First-principles data

## β-Ge₃N₄ (P6₃/m, hexagonal), O on the N site (site 1 of 2), sublattice concentration 1/16
DFT-PBEsol results
length of lattice vector a: 8.152 Å
lattice parameter c: 3.114 Å
average bond length at the dopant site (3 nearest neighbors): 1.930 Å
relative change in volume per atom: 1.979 %

## Ge₇C (P-3m1, trigonal)
PET-OMat-S (machine-learned potential) results
bulk modulus B: 66 GPa

## SnS₂(110) (I-42d, tetragonal), t_film = 6.1 Å
HSE06@PBE results
calculated minimum vertical band gap: 2.062 eV
measured: bulk SnS2 (CdI2 type (C6), P-3m1): smallest direct gap = 2.88 eV (direct transition, optical absorption)

## 3R-WS2 (R3m)
DFT (LDA) results
calculated minimum vertical band gap: 1.925 eV
measured: smallest direct gap = 2.06 eV (3R, 77 K, A exciton transition energy, exciton binding not added)

## Hg₃CdMgS₅ (Imm2, orthorhombic)
r²SCAN+D4 results
V/N: 24.9 Å3/atom

## ZnMgGeS₄ (Imma, orthorhombic)
HSE06+D3(BJ) results
calculated energy band gap: 0.91 eV

## TaScN₂O (Cmmm, orthorhombic)
DFT-PBE results
remark: doubtful
m_h* (harmonic average over directions): 0.668 m0

## VTaNb₄C₂N₄ (Cm, monoclinic)
DFT (r2SCAN) results
formation energy from the elements: -1.00 eV atom⁻¹

## Zn₂CdSe₃(010) (Imm2, orthorhombic), t_film = 6.2 Å
DFT-PBE results
electron affinity (EA): 4.06 eV

## SnZnHf₄(010) (C2/m, monoclinic), t_film = 3.6 Å
PET-OMat-S (machine-learned potential) results
surface formation energy: 1.62 J/m2

## NiCoFe₆B₈ (Pm, monoclinic)
r²SCAN+rVV10 results
mean density of states in a window of roughly ±0.4 eV centred on E_F: 0.584 states/eV per atom
spin polarisation near the Fermi level: -33.35 %
largest local magnetic moment (spin contribution): 1.759 μB

## CrB-type NiB(100), t_film = 8.7 Å
MACE-MPA-0 (machine-learned potential) results
surface formation energy: 2.76 J/m2

## KSbF₆ (P4₂/mcm, tetragonal)
DFT-PBE results
calculated energy band gap: 4.89 eV

## As₂Se₃, Sb on the Se site (site 3 of 3) in a sheet, sublattice concentration 1/18
DFT-PBE results
calculated widest gap in the density of states around E_F: 0.687 eV
calculated gap between the highest occupied and lowest unoccupied levels: 0.000 eV

## HgCdSTe (P3m1), (11-20) surface, 8.7 Å film
DFT-PBEsol results
electron affinity (EA): 4.15 eV

## full-Heusler SnFe₂Ti(110), t_film = 10.5 Å
DFT-PBEsol results
remark: doubtful
work function φ: 4.46 eV